Calculated properties

TASK gives NaSbO2 (sodium antimonite) (space group C2/c) a harmonic mean of the directional hole effective masses of 1.119 m_e.

r2SCAN+D3(BJ) gives Au3TaSeTe3 (space group R3m) a harmonic mean of the directional hole effective masses of 0.298 m_e.

LDA predicts that Al3B2P5 (space group R3m) has a harmonic mean of the directional hole effective masses of 0.350 m_e.

PBEsol gives KNb3O10Sr2 (space group P4/mmm) (remark: doubtful) a harmonic mean of the directional hole effective masses of 2.153 m_e.

r²SCAN predicts that K3PS4 (space group I-43m) has a harmonic mean of the directional hole effective masses of 1.403 m_e.

vdW-DF3-opt1 predicts that AlKTe2 (space group C2) has a harmonic mean of the directional hole effective masses of 1.073 m_e.

PBEsol gives Br6CaInNaSr (space group R3) a harmonic mean of the directional hole effective masses of 3.278 m_e, a Voigt–Reuss–Hill shear modulus of 5.88 GPa, a Young's modulus (Voigt–Reuss–Hill average) of 16.12 GPa, a C11 of 29.08 GPa and a C12 of 18.76 GPa.

r²SCAN gives CaMgTe2 (space group P4/mmm) a harmonic mean of the directional hole effective masses of 0.302 m_e.

TASK gives Be2ZnCdS4 (space group Pc) a harmonic mean of the directional hole effective masses of 0.622 m_e.

MS2 gives PdPbF6 (space group R-3) a harmonic mean of the directional hole effective masses of 3.023 m_e.

LDA gives ZrSiC2 (space group P63mc) a harmonic mean of the directional hole effective masses of 0.772 m_e.

PBEsol gives Ag4Al4S5O3 (space group P1) a harmonic mean of the directional hole effective masses of 1.179 m_e, a Voigt–Reuss–Hill shear modulus of 17.67 GPa, a Young's modulus (Voigt–Reuss–Hill average) of 48.42 GPa, a highest Γ-point phonon frequency of the simulation cell of 834.6 cm^-1, an energy of mixing ΔE_mix (reference states: AgAlO2 and AgAlS2, both in space group Pna21) of 22.67 meV atom⁻¹ and a Hill-averaged Poisson ratio of 0.370.